hydroxylated monoclinic HfO2(-111), with 2.3 terminal OH and 2.3 bridging OH per nm², surface Hf atom (bonded to 6 O, and to Br of the adsorbate; 1.9 Å below the adsorbate-free surface's top heavy atom) beside the adsorbed product of the step O-HfBr3* + H2O → O-HfBr2(OH)* + HBr (earlier: HfBr4 binds at O-H and loses Br as HBr), coverage 0.76 per nm² by PBEsol ΔSCF on r2SCAN+rVV10 geometries (remark: its lab check passed, but had no case like this; its calibration, in a metal, may not carry over; the product may have lower forms; less sure for a transition metal in a compound) -> Hf 4f7/2 core-level binding energy (CLBE, from the surface's pre-adsorption vacuum level, aligned to one measured peak) 21.10 eV